Computed values

With HISS, we obtain for the Ge dangling bond backed by Si_2Ge, with added F, in the interface region of SiO2 on a strain-relaxed Si0.75Ge0.25(001) substrate (0.9 Å deep in Si0.75Ge0.25, measured from interface 1) (remark: one site in one model; the site was built around H, so may be tight; a lower structure may be missing; not checked against measurements) a binding energy of F relative to a free F atom (positive if bound), charge state 0 before and after binding of 4.93 eV, a binding energy (BE) relative to gas-phase atomic F (E_F − E_VBM = 0 in Si0.75Ge0.25, positive means bound) of 4.93 eV, a F binding energy E_b (free-atom reference, positive if bound, E_F at Si0.75Ge0.25 midgap) of 4.93 eV and a F binding energy relative to the gas-phase atom (positive when bound, electron chemical potential at the Si0.75Ge0.25 CBM) of 4.45 eV.
Calculations on V_O + F near the interface of a-La2O3 on a-SiO2 (1.8 Å deep in a-La2O3, measured from interface 1) with DFT-r2SCAN (remark: one site in one model; the defect moves or rebonds away from this site; a lower structure may be missing; includes a wider rearrangement of the stack; an unsure charge correction; not checked against measurements) yield a binding energy of F relative to a free F atom (positive if bound), Fermi level at the VBM of amorphous La2O3 of 5.13 eV.
With HISS, we obtain for an O vacancy with added F near the interface of orthorhombic Hf0.5Zr0.5O2(100) on amorphous Al2O3 (0.0 Å into the amorphous Al2O3 from interface 1) (remark: one site in one model; a lower structure may be missing; not checked against measurements) a binding energy (positive if bound) relative to a free F atom (Fermi level at the VBM of orthorhombic Hf0.5Zr0.5O2) of 1.94 eV and a binding energy (positive if bound) relative to a free F atom (Fermi level at mid-gap of orthorhombic Hf0.5Zr0.5O2) of 5.16 eV.
With HISS, we obtain for an N vacancy with added F near the Si3N4/Si(001) interface (2.1 Å deep in a-Si3N4, measured from interface 1) (remark: one site in one model; includes a wider rearrangement of the stack; not checked against measurements) a binding energy of F relative to a free F atom (positive if bound), charge state -1 before and after binding of 6.83 eV.
With DFT-HSE06, we obtain for a V_O–F complex near the interface of Al2O3 with As-terminated In0.5Ga0.5As(001) (depth 1.8 Å into a-Al2O3 above interface 1, the upper In0.5Ga0.5As(001) face with As termination) (remark: one site in one model; the carrier is trapped on other atoms nearby; not checked against measurements) a binding energy of F relative to a free F atom (positive if bound), charge state +1 before and after binding of 6.54 eV.
Calculations on V_O + F near the interface of a-HfO2 on a-SiO2 (2.7 Å deep in a-HfO2, measured from interface 1) with DFT-HSE06 (remark: one site in one model; not checked against measurements) yield a binding energy of F relative to a free F atom (positive if bound), charge state +1 before and after binding of 6.58 eV and a binding energy of F relative to a free F atom (positive if bound), charge state 0 before and after binding of 6.11 eV.
With DFT-HSE06, we obtain for a nitrogen dangling bond with two Al neighbours and one Ga neighbour plus an added F atom, near the interface of Si3N4 grown on the polar faces of Al0.25Ga0.75N (1.0 Å from the Si3N4/N-face Al0.25Ga0.75N(000-1) interface (interface 2), on the Al0.25Ga0.75N side) (remark: one site in one model; the site was built around H, so may be tight; a lower structure may be missing; the passivant doesn't stay bonded at the defect; the defect moves or rebonds away from this site; its depth differs with its charge; not checked against measurements) a binding energy of F relative to a free F atom (positive if bound), charge state -1 before and after binding of 2.74 eV, a F binding energy E_b (free-atom reference, positive if bound, E_F at Al0.25Ga0.75N midgap) of 2.74 eV and a F binding energy relative to the gas-phase atom (positive when bound, electron chemical potential at the Al0.25Ga0.75N CBM) of 4.42 eV.
Calculations on Sn_In-F complex near the a-HfO2/a-In2O3 interface (6.6 Å deep in a-In2O3, measured from interface 1) with HISS (remark: one site in one model; includes a wider rearrangement of the stack; not checked against measurements) yield a F binding energy with E_F at the conduction band edge of a-In2O3 (free-atom reference, positive = bound) of 3.27 eV.
Calculations on V_O + F near the interface of a-HfO2 on a-Al2O3 (0.1 Å deep in a-Al2O3, measured from interface 1) with HISS (remark: one site in one model; a nearby site is lower; a lower state of another sort isn't counted; includes a wider rearrangement of the stack; not checked against measurements) yield a binding energy of F relative to a free F atom (positive if bound), charge state +1 before and after binding of 7.38 eV.